DFT results

1. HfSeTe [No. 6], atomically thin sheet, 2 layers: HSE12s ionization potential 5.19 eV
2. NaCuC2 [P4/mmm], (110) surface, 7.9 Å film: PBEsol+D3(BJ) ionization potential 5.18 eV
3. silver gallium telluride (AgGaTe₂) [No. 14], (100) surface plane, 7.6 Å film: r²SCAN+rVV10 ionization potential 5.23 eV
4. VK₂Cl₃F [No. 71], (010) surface plane, 12.2 Å film: DFT-r2SCAN (remark: not the ground state) ionization potential 3.12 eV
5. YClBr₂ [No. 12], atomically thin sheet, 2 layers: optPBE-vdW ionization potential 7.66 eV
6. GaSiO₃ [No. 162], (112̄0) surface plane, 9.4 Å film: DFT-HSE06 ionization potential 8.19 eV
7. Mg₂TaN₃ (magnesium tantalum nitride), (100) surface slab, about 10 Å thick ({11-20} on the underlying hexagonal axes), with Ca for the outermost Mg: HISS ionization potential 3.78 eV
8. Cs₂K₂CdP₂ (cesium potassium cadmium phosphide) [No. 166], (112̄0) surface plane, 5.8 Å film: DFT-r2SCAN ionization potential 2.00 eV